Simulation summary

## amorphous indium zinc oxide with an atomic In:Zn ratio of 1:2, O atom (bonded to 1 In and 3 Zn; 2.34 Å from the defect) at an O vacancy holding one H (charge +1; as H on metal; the missing O was bonded to 5 Zn; nearest metals Zn at 1.9 Å, Zn at 2.0 Å, Zn at 2.1 Å, Zn at 2.4 Å and Zn at 2.5 Å)
HSE06 on r2SCAN geometries results
remark: such values missed their lab check; a learned potential made the glass
¹⁷O C_Q: 3.38 MHz

## gallium monoarsenide in F-43m, oxygen replacing arsenic at the gallium core of the Lomer edge dislocation, Burgers vector 1/2⟨110⟩, line along ⟨110⟩, glide plane (001), core structure: 5/7 ring, one defect per 16.0 Å of line
HSE06 on r2SCAN geometries results
remark: the same calculation in r2SCAN missed its lab check in Si; includes the potential of a charged line, which depends on the cell; the crystal between the cell's cores is strongly sheared
defect–dislocation binding energy for q = +1, positive for attraction: 1.88 eV

## iridium(IV) oxide in P42/mnm, Be solute, Δμi ≤ 0 and vacancy E_f ≥ 0 as the only bounds on the rich limits, no limits from other compounds
PBEsol on r2SCAN geometries results
remark: not checked against measurements
equilibrium interstitial diffusion activation energy Q in the Ir-rich limit, measured from its lowest-energy site: 1.88 eV
equilibrium interstitial diffusion activation energy Q in the O-rich limit, measured from its lowest-energy site: 4.53 eV

## amorphous In-Ga oxide (In:Ga = 1:2), Ga atom (bonded to 4 O; 3.39 Å from the defect) at an O vacancy (charge +2; the missing O was bonded to 2 In and 1 Ga; nearest metals Ga at 2.1 Å, In at 2.2 Å, In at 2.4 Å, Ga at 2.9 Å and Ga at 3.4 Å)
LAK on r2SCAN geometries results
remark: such values missed their lab check; a learned potential made the glass
⁷¹Ga quadrupole coupling constant (C_Q): 20.6 MHz

## β-Si3N4 in P63/m, Ge on Si's site next to Ge on Si's site, net spin 1 μB at charge -1 and 0 μB at charge -2, in a metastable form at charge -1
r2SCAN results
remark: it has rearranged away from the named sites; one charge is never the lowest (negative U)
mass-weighted atomic displacement between the relaxed -1 and -2 charge states: 4.04 amu^½ Å
maximum atomic displacement between charge states -1 and -2: 0.45 angstrom

## bare Ta(110), F atom (bonded to 3 Ta of the surface; one of 3 alike) of reacted ClF3 (split into Cl (on Ta) and 3 × F (on Ta)), coverage 0.81 per nm²
PBEsol ΔSCF on r2SCAN+rVV10 geometries results
remark: its lab check passed, but had no case like this; other products may be lower
F 1s BE (vs. EF, one-point calibration to experiment): 685.53 eV

## carbon in Fd-3m, substitutional N dopant (N_C), μ_tot(q = 0) = 1 μB, μ_tot(q = -1) = 0 μB
HISS results
mass-weighted atomic displacement between the relaxed 0 and -1 charge states: 0.61 amu^½ Å
maximum atomic displacement between charge states 0 and -1: 0.14 angstrom

## reaction Ir(EtCp)(chd)* → Ir(cyclo[CH2CHCHCHCHCH])(EtCp)* + H* on Ir(111) precovered with 5.6 NH per nm², 1.61 nm² cell, chd: 1,3-cyclohexadiene
rev-vdW-DF2 results
remark: this method missed its lab check on clean surfaces' barriers; the layer rearranges into a lower form than its reference; counts from the reactant's rearranged layer; the search may have missed a lower arrangement of the layer
barrier height from the adsorbed reactant to the transition state: 1.09 eV

## zircon (ZrSiO4), interstitial Ca (Ca_i) diffusion, path: the lowest for long-range travel along one line, charge +2
PBEsol results
remark: not checked against measurements
ΔP_min, lowest principal value of the transition-state elastic dipole tensor less the orientational average of the ground-state one (P > 0 for expansion): -2.8 eV
ΔP2 (ΔP1 ≤ ΔP2 ≤ ΔP3), principal values of the saddle-point elastic dipole minus the orientation-averaged ground-state dipole, positive = expansive: -1.0 eV
largest principal value of the saddle-point elastic dipole tensor relative to the orientationally averaged ground-state dipole tensor (positive for lattice expansion): 1.4 eV

## a-SiO2 (4.1 OH/nm²), Cl atom (in ClP; bonded to P) of the adsorbed product of the step O-H* + O-PCl2* → (O)2PCl* + HCl (earlier: PCl3 binds at O-H and loses Cl as HCl), adsorption density 0.69 nm⁻²
PBEsol ΔSCF on r2SCAN+rVV10 geometries results
remark: not checked against measurements; one small patch, and a learned potential made the glass; the surface is metastable, as it has a lower form; the product may have lower forms
Cl 2p3/2 core-level shift (CLS) from the line of Cl bound to P in gas-phase PCl3: -1.05 eV

## beta-ZrF4 (-111), ligand transfer F* + Zn(C2H5)2 → C2H5* + ZnF(C2H5), which hands C2H5 to a top Zr atom (originally bonded to 6 F), A = 1.80 nm² per surface cell
transition-state theory on r2SCAN+rVV10 results
remark: this method missed its lab check on barriers; a lower path may exist; the products lie above the transition state
log10 of the rate constant (s⁻¹) from the adsorbed state at 150 °C: 6.8
log10 of the rate constant (s⁻¹) from the adsorbed state at 250 °C: 7.6
log10 of the rate constant (s⁻¹) from the adsorbed state at 350 °C: 8.2

## product complex of the gas-phase protolysis Ir(cod)Cp + CH3OH → Ir(CH3O)(cod) + CpH, singlet; cod: 1,5-cyclooctadiene
PBE0-D3(BJ)//ωB97X-D3(BJ) results
remark: not checked against measurements
H(298 K) − ΣH(free reactants, 298 K): 80.0 kJ/mol

## HI adsorbed on Al/Co-terminated CoAl(110) precovered with 3.3 I per nm², 0.91 nm² cell
rev-vdW-DF2 results
remark: this method missed its lab check on clean surfaces
adsorption energy E_ads (negative = bound): -0.79 eV
E_ads − E_ads(clean surface), positive if weaker: -0.13 eV

## Co at the coincidence-site-lattice interface Ir(111)/bcc Ta(110), 0.77 nm² of interface per solute atom, supercell with 6:5 surface cells, rotation angle 19.5°, in-plane strains in Ta of 0.8% and -1.3%
RPBE results
remark: the same calculation in r2SCAN missed its lab check; an idealized interface, with no sites tried inside the Ta; the conductor would break within itself first
change in ideal work of separation per segregant atom, Rice-Wang thermodynamic model, segregant on the Ir fracture surface (negative if embrittling): -0.13 eV

## Mg and Hf co-doped wurtzite GaN (16.7% and 16.7% of cation sites, respectively), (0001) layer biaxially strained by 0%, one Ga32Mg8Hf8N48 quasirandom cell, no configurational averaging
r2SCAN results
remark: not checked against measurements
lattice parameter a: 3.285 angstrom
lattice constant c: 5.223 angstrom

## platinum dialuminide in Fm-3m, unsupported nanowire of diameter 0.56 nm with its axis along [110], made, wire stoichiometry Al4Pt2, 6 atoms in the 1D unit cell
r2SCAN results
remark: this method missed its lab check on elements' work functions; partly reconstructed from the ideal cut
Φ: 4.26 eV